DFT results

Task: estimate the HSE06 result for Li2ScMgSnSb (space group R3m).
Answer: V/N 24.8 Å3/atom

Task: estimate the r2SCAN result for SrTh2GeNb2O12 (space group C2/c).
Answer: V/N 13.4 Å3/atom

Q: What does HSE06 give for Hf7Sn3O20 (space group P2/c)?
A: The V/N is 12.2 Å3/atom.

Task: estimate the r2SCAN result for Ta3NbC4 (space group Pm-3m).
Answer: V/N 11.1 Å3/atom

Q: What does r2SCAN+rVV10 give for Ba2OSe (space group Pnma)?
A: The V/N is 28.6 Å3/atom.

Task: estimate the r2SCAN+rVV10 result for Ta2AgB3 (space group P-3m1).
Answer: V/N 11.3 Å3/atom

Q: What does r2SCAN+D4 give for ZrNbSi2P5 (space group R3m)?
A: The V/N is 19.3 Å3/atom.

Task: estimate the r2SCAN+U result for AlVO4 (space group P3121).
Answer: V/N 15.5 Å3/atom